First-principles data

At the r²SCAN level, AgNiS2 (R-3m) shows a resistivity times mean free path along worst axis of 323 ×10⁻¹⁶ Ω m².
At the r²SCAN level, Zr₃C₂O (C2/m, No. 12) shows an elastic constant (C44) of 156 GPa, an elastic constant (C55) of 159 GPa, an elastic constant (C66) of 154 GPa, an elastic constant (C15) of -13.6 GPa, an elastic constant (C25) of 17.7 GPa and an elastic constant (C35) of 1.5 GPa.
At the r²SCAN level, Y2AuAl6Si4 (R-3m) shows a states at Fermi level with spin-orbit coupling of 0.22 per eV per atom.
According to r²SCAN, KHgAsO4 (I-4) has a mean Bader charge (K) of 0.88 e, a mean Bader charge (Hg) of 1.12 e, a mean Bader charge (As) of 2.78 e and a mean Bader charge (O) of -1.20 e.
At the GW (G₀W₀@r2SCAN) level, LaAsO3 (P21/m) shows a quasiparticle weight at valence top of 0.78 and a quasiparticle weight at conduction bottom of 0.81.
According to r²SCAN, ZrNb₅ (Cmmm, No. 65) has a field gradient Vzz (Zr) of -1.75 ×10²¹ V/m², a field gradient's asymmetry (Zr) of 0.77, a quadrupole coupling size (Zr) of 7.44 MHz and a highest NQR line (Zr) of 2.04 MHz.
At the r2SCAN+U level, CaCo₂F₆ (P3̄1m, No. 162) shows a magnetisation of 0.59 T.
At the r²SCAN level, SrLaAuZn (P4mm) shows an interband ε2 (3 eV) of 4.7 and an interband ε2 (5 eV) of 5.4.
According to r2SCAN+rVV10, TiHSeCl (R3m, No. 160) has an energy above hull of 21 meV/atom, a cohesive energy of 4.04 eV/atom and a density of 4.31 g/cm³.
According to r²SCAN, Ba2Ti6O11N2 (Cm) has a calculated band gap of 2.19 eV.
At the r2SCAN+rVV10 level, C₉H₁₆O₅Si₂ (C2/c, No. 15) shows a calculated least direct gap of 6.38 eV.
At the r²SCAN level, Pd₂AuIn₂ (P4/mbm, No. 127) shows a unscreened plasma energy of free electrons of 5.92 eV, a least unscreened plasma energy over polarisations of 5.77 eV, a lowest plasmon of 10.67 eV, a plasmonic quality −ε1/ε2 at 633 nm of 0.26, a sunlight absorbed by an opaque piece of 34 % and a daylight through a 10 nm film of 26 %.
According to r2SCAN+U, Sr₃Fe₂IrO₉ (P3̄m1, No. 164) has a shear modulus of 79.3 GPa, a Young's modulus of 204 GPa, a Poisson ratio of 0.28, a density of 6.41 g/cm³, a hydrostatic bulk modulus of 157 GPa and a universal anisotropy index of 0.08.
At the r2SCAN+rVV10 level, La₆Sb₂As₃Se (C2/m, No. 12) shows a band centre from the Fermi level (filled shells, Se 4p) of -3.86 eV.
According to r²SCAN, Ir₂GeSb (Pmc2₁, No. 26) has a states at the Fermi level per eV per atom of its element (Ir 5d) of 0.16, a states at the Fermi level per eV per atom of its element (Ge 4s) of 0.020, a states at the Fermi level per eV per atom of its element (Ge 4p) of 0.10, a states at the Fermi level per eV per atom of its element (Sb 5s) of 0.021 and a states at the Fermi level per eV per atom of its element (Sb 5p) of 0.084.
At the r²SCAN level, CaInAlS₄ (Cmcm, No. 63) shows a bulk over shear modulus of 3.02, a longitudinal sound speed of 5.17 km/s, a transverse sound speed of 2.48 km/s, a mean sound speed of 2.79 km/s, a Debye temperature of 287 K and a minimum lattice thermal conductivity of 0.67 W/(m K).
According to r²SCAN, La₄Ni₂Cu (Cc, No. 9) has a states at the Fermi level per eV per atom of its element (La 5d) of 0.94, a states at the Fermi level per eV per atom of its element (La 4f) of 0.095, a states at the Fermi level per eV per atom of its element (Ni 3d) of 0.26 and a states at the Fermi level per eV per atom of its element (Cu 3d) of 0.083.
According to r²SCAN, ScPd₄Ga₂Al (R3̄m, No. 166) has a shear modulus of 38.4 GPa, a Young's modulus of 106 GPa, a Poisson ratio of 0.38, a density of 8.72 g/cm³, a hydrostatic bulk modulus of 145 GPa and a universal anisotropy index of 1.2.
According to r2SCAN+U shifted to the HSE06 gap, TiGeMoO₆ (P3̄1c, No. 163) has a calculated onset above band gap of 0.31 eV, an onset of direct absorption at 10 per μm of 2.91 eV, a direct absorption at 589 nm of 1.7 per μm and an efficiency of an ideal solar cell 0.5 μm thick by direct absorption of 15.9 %.
At the r²SCAN level, Tl₃AgBe₂F₈ (P3̄m1, No. 164) shows a mean electron effective mass of 0.62 m_e.
At the r²SCAN level, half-Heusler HoPtSb shows a volume of 23.4 Å³/atom.
According to r²SCAN, strontium nitride fluoride (Sr₂NF) (R3̄m, No. 166) has a shear modulus of 37.9 GPa, a Young's modulus of 94.2 GPa, a Poisson ratio of 0.24, a density of 4.59 g/cm³, a hydrostatic bulk modulus of 59.9 GPa and a universal anisotropy index of 0.24.
According to r²SCAN, ZrCo₆Ge₆ (Immm, No. 71) has a states at the Fermi level per eV per atom of its element (Zr 4d) of 1.15, a states at the Fermi level per eV per atom of its element (Co 3d) of 0.73, a states at the Fermi level per eV per atom of its element (Ge 4s) of 0.043 and a states at the Fermi level per eV per atom of its element (Ge 4p) of 0.19.
At the r²SCAN level, SrGeO₄H₂ (I4̄2d, No. 122) shows a mean Bader basin volume (Sr) of 16.7 Å³, a mean Bader basin volume (Ge) of 8.0 Å³, a mean Bader basin volume (O) of 15.8 Å³ and a mean Bader basin volume (H) of 1.2 Å³.